DFT results

At the r²SCAN level, NiMo2Si2 (space group C2/m) shows a distance from silicon to the closest atom in its first coordination shell of 2.155 Å and a maximum distance from Si to its first-shell neighbors of 2.770 Å. At the r²SCAN level, Rb2Si2Se5 (space group C2/c, #15) shows a distance from silicon to the closest atom in its first coordination shell of 2.178 Å and a maximum distance from Si to its first-shell neighbors of 2.319 Å. At the r²SCAN level, ordered Sn2.5Si0.5C2 (space group Cm, #8) shows a distance from silicon to the closest atom in its first coordination shell of 2.778 Å and a maximum distance from Si to its first-shell neighbors of 3.540 Å. At the HSE06 level, elemental silicon (space group C2/m, #12) shows a distance from silicon to the closest atom in its first coordination shell of 2.315 Å and a maximum distance from Si to its first-shell neighbors of 2.411 Å.